First-principles data

Crystal  Symmetry  System  Functional  Remark  Result  experimental value
BaSrCo₂O₆  #187  -  r2SCAN meta-GGA  -  density 5.87 g/cm³; energy above competing phases 16 meV/atom; cohesive energy 5.06 eV/atom; states at Fermi level 0.40 per eV per atom  -
Cu₂CoB₂O₆  #14  -  r2SCAN+U  -  density 4.59 g/cm³; energy above competing phases 47 meV/atom  -
Bi₇Cu₁₆NbO₃₂  #5  -  r2SCAN+U  -  density 8.05 g/cm³; energy above competing phases 42 meV/atom  -
Cd₅Se₄S  #156  As substitutional on Se (As_{Se})  r2SCAN+rVV10, against HSE06's band edges  -  defect's acceptor level, above the valence-band top 0.80 eV; defect's deepest level, from the nearer band edge 0.77 eV  -
ThBC  #91  -  r2SCAN meta-GGA  -  elongation of the equilibrium shape 1.37; flatness of the equilibrium shape 1; share of the equilibrium shape on its main form of face 45 %; mean surface energy of the equilibrium shape 1.35 J/m²; formation energy of a 5 nm particle -0.399 eV per atom; sphericity of the equilibrium shape 0.85  -
Ir₄Ge₅  #116  -  HSE06 hybrid DFT  -  calculated least direct gap 0.48 eV; calculated band gap with spin-orbit coupling 0.41 eV  -
AgIn₂PSe₂  #119  -  HSE06 hybrid DFT  -  calculated least direct gap 0.86 eV  -
InAsS  #11  -  r2SCAN+rVV10  -  formation energy -0.48 eV per atom  -
B33 ZrNi  -  -  r2SCAN meta-GGA  -  density 7.53 g/cm³; energy above competing phases -69 meV/atom; cohesive energy 5.61 eV/atom; states at Fermi level 0.49 per eV per atom  cohesive energy = 5.88 eV per atom (B33 (CrB type))
Pt₄Cu₃Ge (114)  #139  -  r2SCAN meta-GGA  on (114), O next to Cu, H to Pt  barrier to splitting gaseous H2O in r2SCAN 0.37 eV; barrier to splitting adsorbed H2O in r2SCAN 0.82 eV; transition-state energy for splitting H2O in r2SCAN 0.37 eV  -
Sc4BS3  Cmmm  -  r2SCAN meta-GGA  -  elongation of the equilibrium shape 1.08; flatness of the equilibrium shape 1.017; share of the equilibrium shape on its main form of face 68 %; mean surface energy of the equilibrium shape 0.85 J/m²; formation energy of a 5 nm particle -1.650 eV per atom; sphericity of the equilibrium shape 0.81  -
CaNi(SO₄)₂ (112̄)  #12  -  r2SCAN+U  -  ionization energy 7.53 eV  -
SrZr₅O₁₁  #14  -  r2SCAN meta-GGA  -  depth of the self-trapped hole's level 2.51 eV; hole self-trapping energy 1.032 eV  -
TiCoNi₂ (101)  #123  -  r2SCAN meta-GGA  -  surface energy 2.76 J/m²  -
YCd₃  #63  -  r2SCAN+rVV10  -  density 7.73 g/cm³; energy above competing phases -23 meV/atom; cohesive energy 2.42 eV/atom; states at Fermi level 0.45 per eV per atom  -
TaCo₃Ga₂  #164  -  r2SCAN meta-GGA  -  density 11.01 g/cm³; energy above competing phases 34 meV/atom; cohesive energy 4.88 eV/atom; states at Fermi level 0.22 per eV per atom  -
CaLaGa₃O₇  #35  -  HSE06 hybrid DFT  -  volume 13.9 Å³ per atom  -
Sc₂Se₃  #70  Br interstitial (Brᵢ)  r2SCAN, against HSE06's band edges  -  defect's donor level, below the conduction-band bottom 0.18 eV; defect's acceptor level, above the valence-band top 1.28 eV; defect's deepest level, from the nearer band edge 0.18 eV  -
HgNi₂Se₃  #164  -  r2SCAN+rVV10  -  shear modulus 27 GPa; Young's modulus 72 GPa  -
Rb₂RuONBr₅  #62  -  r2SCAN+rVV10  -  density 4.21 g/cm³; energy above competing phases 3 meV/atom; cohesive energy 3.46 eV/atom  -
Y6Ir5  Immm  (100) surface  r2SCAN meta-GGA  -  surface energy 1.45 J/m²  -
Ti6CoAs2  P-62m  -  r2SCAN meta-GGA  -  volume 15.5 Å³ per atom  -
Ca2ZrTiGe2O10  P-1  -  HSE06 hybrid DFT  -  volume 12.7 Å³ per atom  -
Ca₃Co₄Ge₄  #217  -  r2SCAN meta-GGA  -  volume 17.5 Å³ per atom  -
Ti4GaB2  Cmcm  -  r2SCAN meta-GGA  -  volume 14.1 Å³ per atom  -
Ga₂SbP  #122  -  r2SCAN meta-GGA  -  formation energy -0.34 eV per atom  -
Ag₂HgGeTe₂S₂  #5  -  a fit to the RPA's screening (on r2SCAN's bands)  -  inverse range of the screening 1.19 Å⁻¹  -
ZnGa  #63  -  revTPSS  -  volume 15.6 Å³ per atom  -
Tb₂NiGa  #38  -  r2SCAN meta-GGA  -  bulk modulus 67 GPa  -
Ba₃Sc₄O₉  #148  gap: HSE06, wavelength: 589, thickness: 500  r2SCAN meta-GGA  -  calculated Kane energy of the transition across the least direct gap 0.83 eV  -
YGa (010)  #63  -  r2SCAN+rVV10  -  surface energy 1.00 J/m²  -
Na₂Hf₃Te₆  #12  -  r2SCAN+rVV10  -  formation energy -1.00 eV per atom  -